{"formula": "acid hydrolysis of the Si–Br bond in Si(SiH3)3–Br (a cluster model of halogen-etched silicon) by H3O⁺ in aqueous solution", "case": "3 additional explicit H₂O, etchant at 1 mol L⁻¹, associative reaction path", "xc": "PBE0-D3(BJ)/SMD//B3LYP-D4", "remark": "this method missed its lab check; the change with temperature is unreliable; rough, as its top isn't a saddle; probably too high, as the hydronium must stay beside the bond", "log10 of the Eyring rate per bond in s⁻¹ (80 °C, 1 mol/L of etchant)": -1.8, "log10 of the Eyring rate per bond in s⁻¹ (160 °C, 1 mol/L of etchant)": -1.0}
{"formula": "cleavage of the Si–O bond by aqueous OH⁻ in the SiF3-OSi(OH)3 cluster model of SiO2", "case": "no added explicit water, 1 mol L⁻¹ etchant, associative reaction path", "xc": "LC-ωPBE-D3(BJ)/SMD//B3LYP-D4", "remark": "this method missed its lab check; the change with temperature is unreliable; with so few waters the barrier may be far off", "log10 of the Eyring rate per bond in s⁻¹ (80 °C, 1 mol/L of etchant)": -0.7}
{"formula": "the aqueous cleavage of the Ta-O bond of TaO(OH)2-OTaO(OH)2 (a cluster model of Ta2O5) by OH⁻", "case": "6 further explicit waters, etchant at 1 mol/L, hydrolysis", "xc": "LC-ωPBE-D3(BJ)/SMD//B3LYP-D4", "remark": "this method missed its lab check; the change with temperature is unreliable; the metal has fewer neighbors than in many solids, so may react far more easily than its film; the metal may hold too few waters; ωB97M-V's barriers on metals are below measured ones; forms with a further bridge, which can be much lower, were left out", "log10 of the Eyring rate per bond in s⁻¹ (80 °C, 1 mol/L of etchant)": 3.9}
{"formula": "the aqueous cleavage of the Si-O bond of SiF3-OSi(OH)3 (a cluster model of SiO2) by H3PO4", "case": "1 further explicit water, etchant at 1 mol/L, associative path", "xc": "r2SCAN-D4/SMD//B3LYP-D4", "remark": "this method missed its lab check; the change with temperature is unreliable", "log10 of the Eyring rate per bond in s⁻¹ (80 °C, 1 mol/L of etchant)": 5.1, "log10 of the Eyring rate per bond in s⁻¹ (160 °C, 1 mol/L of etchant)": 4.6}
{"formula": "cleavage of the Sc–O bond by aqueous F⁻ in the ScCl2(H2O)-OSc(OH)2(H2O) cluster model of Sc2O3", "case": "microsolvated by 3 extra waters, 1 mol/L etchant, metal binds the entering ligand first", "xc": "ωB97M-V/C-PCM//B3LYP-D4", "remark": "this method missed its lab check; the change with temperature is unreliable; another path, with a much lower barrier, may be taken instead; the metal has fewer neighbors than in many solids, so may react far more easily than its film; the metal may hold too few waters; ωB97M-V's barriers on metals are below measured ones; forms with a further bridge, which can be much lower, were left out", "log10 of the Eyring rate per bond in s⁻¹ (80 °C, 1 mol/L of etchant)": 4.1}
{"formula": "wet-chemical oxidation of the Si-H bond of edge SiH-H on an H-capped Si₁₀ cluster approximating a Si(100) surface, by H2O2 with added HF, in water", "case": "microsolvated by 3 additional waters, 1 M etchant with its components preassociated, oxidation in a single step", "xc": "ωB97M-V/C-PCM//B3LYP-D4", "remark": "this method missed its lab check; the change with temperature is unreliable", "log10 of the Eyring rate per bond in s⁻¹ (80 °C, 1 mol/L of preassociated etchant)": -10.4}
{"formula": "aqueous ScCl2(H2O)-NHSc(OH)2(H2O) + H3PO4 reaction (Sc–N cleavage, ScN cluster model)", "case": "microsolvated by 3 extra waters, 1 mol/L etchant, metal binds the entering ligand first", "xc": "ωB97M-V/C-PCM//B3LYP-D4", "remark": "this method missed its lab check; the change with temperature is unreliable; rough, as its top isn't a saddle; the metal has fewer neighbors than in many solids, so may react far more easily than its film; the metal may hold too few waters; ωB97M-V's barriers on metals are below measured ones; forms with a further bridge, which can be much lower, were left out", "log10 of the Eyring rate per bond in s⁻¹ (80 °C, 1 mol/L of etchant)": 1.7, "log10 of the Eyring rate per bond in s⁻¹ (160 °C, 1 mol/L of etchant)": 3.7}
{"formula": "the aqueous cleavage of the Ga-N bond of GaCl2(H2O)-NH2 (a cluster model of GaN) by H3PO4", "case": "3 further explicit waters, etchant at 1 mol/L, a path on which the metal first binds the new group", "xc": "ωB97M-V/C-PCM//B3LYP-D4", "remark": "this method missed its lab check; the change with temperature is unreliable; the metal has fewer neighbors than in many solids, so may react far more easily than its film; the metal may hold too few waters; ωB97M-V's barriers on metals are below measured ones", "log10 of the Eyring rate per bond in s⁻¹ (80 °C, 1 mol/L of etchant)": 5.7, "log10 of the Eyring rate per bond in s⁻¹ (160 °C, 1 mol/L of etchant)": 6.7}
{"formula": "cleavage of the Sn–O bond by aqueous F⁻ in the Sn(OH)F2-OSn(OH)3 cluster model of SnO2", "case": "microsolvated by 3 extra waters, 1 mol/L etchant, metal binds the entering ligand first", "xc": "LC-ωPBE-D3(BJ)/SMD//B3LYP-D4", "remark": "this method missed its lab check; the change with temperature is unreliable; the metal has fewer neighbors than in many solids, so may react far more easily than its film; the metal may hold too few waters; ωB97M-V's barriers on metals are below measured ones; forms with a further bridge, which can be much lower, were left out", "log10 of the Eyring rate per bond in s⁻¹ (80 °C, 1 mol/L of etchant)": 2.3}
{"formula": "aqueous Y(OH)2(H2O)-OY(OH)2(H2O) + H3PO4 reaction (Y–O cleavage, Y2O3 cluster model)", "case": "microsolvated by 3 extra waters, 1 mol/L etchant, metal binds the entering ligand first", "xc": "LC-ωPBE-D3(BJ)/SMD//B3LYP-D4", "remark": "this method missed its lab check; the change with temperature is unreliable; the metal has fewer neighbors than in many solids, so may react far more easily than its film; the metal may hold too few waters; ωB97M-V's barriers on metals are below measured ones; forms with a further bridge, which can be much lower, were left out", "log10 of the Eyring rate per bond in s⁻¹ (80 °C, 1 mol/L of etchant)": 5.3}
{"formula": "Si–N bond-breaking reaction between HF2⁻ and a cluster mimicking silicon nitride (Si(OH)3-NHSiH3) under aqueous conditions", "case": "no added explicit water, 1 mol L⁻¹ etchant, associative reaction path", "xc": "r2SCAN-D4/SMD//B3LYP-D4", "remark": "this method missed its lab check; the change with temperature is unreliable; with so few waters the barrier may be far off; ωB97M-V's Si-N barriers are far below those from measured etch rates", "log10 of the Eyring rate per bond in s⁻¹ (80 °C, 1 mol/L of etchant)": 6.5}
{"formula": "aqueous cleavage of the Si-O bond of Si(OSi(OH)3)(OH)2-OSi(OH)3 (a cluster model of SiO2) by water (helped by H3PO4)", "case": "3 additional explicit H₂O, etchant at 1 mol L⁻¹, associative reaction path", "xc": "r2SCAN-D4/SMD//B3LYP-D4", "remark": "this method missed its lab check; the change with temperature is unreliable", "log10 of the Eyring rate per bond in s⁻¹ (80 °C, 1 mol/L of etchant)": 2.0, "log10 of the Eyring rate per bond in s⁻¹ (160 °C, 1 mol/L of etchant)": 1.5}